Calculated properties

- cubic Al (Fm-3m, cubic), I interstitial migration, I replacing Al at rest, the Al atom kicked out, gas reference I2 at 1 bar, dilute, no compounds formed: r²SCAN+rVV10 + harmonic transition-state theory on rescaled r²SCAN geometries and vibrations (remark: not checked against measurements; the small cell strains the interstitial, raising its energy; the small cell strains the saddle, raising its energy; one saddle of the network is mostly a move of host atoms, with an assumed prefactor; a lower path may have been missed; reaching this path from the most stable site may cost more) base-10 logarithm of the permeability in atoms per meter per second at 100 °C -81.1, base-10 logarithm of the permeability in atoms per meter per second at 400 °C -37.2, base-10 logarithm of the permeability in atoms per meter per second at 800 °C -16.8
- pristine MgO(100), surface Mg atom (bonded to 5 O, and to F of the adsorbate; 0.2 Å above the adsorbate-free surface's top heavy atom; one of 2 alike) beside reacted NF3 (split into FN (on Mg and O) and 2 × F (on Mg)), surface coverage 0.71 nm⁻²: r²SCAN ΔSCF on r²SCAN+rVV10 geometries (remark: its lab check passed, but had no case like this; its calibration, in a metal, may not carry over; other products may be lower) Mg 2p3/2 core-level binding energy (CLBE, from the surface's pre-adsorption vacuum level, aligned to one measured peak) 53.70 eV